An O atom (in C5HF6O2; bonded to C, and to Si of the surface; one of 2 alike) of reacted hexafluoroacetylacetone (enol) (split into C5HF6O2 (on N and Si) and H (on N)) on bare (0001) β-Si₃N₄ (at a coverage of 0.67/nm²) was studied in HSE06 ΔSCF on r²SCAN+rVV10 geometries (remark: not checked against measurements; the surface is metastable, as it has a lower form; other products may be lower), where its ΔEB(O 1s) vs. O bonded to C in gas-phase Hhfac equals -1.26 eV.